Calculations on holes in gallium telluride Ga2Te3 in Imm2, no. 44 with r2SCAN with spin–orbit coupling (remark: The undoped crystal's own electrons and holes change the coefficient by 10 μV/K or more up to 10¹⁸ per cm³ at 600 K and up to 10¹⁹ at 900 K, and the second set's often at heavier doping and lower temperature too. Those values, of which some even have their sign reversed, hang on the gap, and on giving electrons and holes the same relaxation time. r2SCAN usually makes a gap too narrow. HSE06 gives these bands a gap of 0.92 eV) yield a maximum S²σ/τ at 300 K of 11 ×10¹⁰ W/(m K² s), a maximum S²σ/τ at 600 K of 21 ×10¹⁰ W/(m K² s) and a maximum S²σ/τ at 900 K of 30 ×10¹⁰ W/(m K² s).

Calculations on perovskite HoGaO3 (absolute temperature 600 K) with r²SCAN yield a median phonon MFP for thermal transport of 21 nm, a median group speed of heat-conducting phonon modes of 2.9 km s⁻¹ and a median relaxation time of heat-carrying phonons of 6.0 ps.

With HSE, we obtain for NH4LiBeF4 in Pna21 a high-frequency dielectric constant ε∞ of 1.83, an index of refraction (n) of 1.35, an optical anisotropy Δn of 0.007, a reflectivity below the band gap of 0.022 and an electronic contribution to the polarizability of 5.13 Å³ per formula unit.

With r²SCAN, we obtain for the magnesium rhodium ruthenium oxide MgRh2RuO6 in R3, no. 146 (remark: without LO-TO splitting) a highest phonon wavenumber at q = 0 (without LO–TO splitting) of 638 1/cm.